Computed values

With r²SCAN, we obtain for Ti2GeWN6 (space group Pna21) a cell volume per atom of 11 Å3/atom.
With HSE06+D3, we obtain for Bi4As2S3 (space group Pnma) a cell volume per atom of 26 Å3/atom.
Calculations on Mo3B (space group P-31m) with r²SCAN yield an enthalpy of formation of 0.1 eV/atom.
Calculations on V5Mg11O16 (space group P4/mmm) with r²SCAN+U yield a bulk modulus B0 of 173 GPa.